Computed values

rearranged form of amorphous Si3N4 with NH2 and NH, then modified (added HCl: 6.9 per nm²), recoil ejection of SiCl2 from the surface, kick along the outward normal to the group SiCl2 as a whole, which has 2 Si-N bonds to the surface and whose Si lies 4.09 Å below the highest atom, 1.16 nm² cell at 0 K by r²SCAN (remark: not checked against measurements; a learned potential made the glass) → frozen-geometry removal energy E_rem of neutral SiCl2 8.35 eV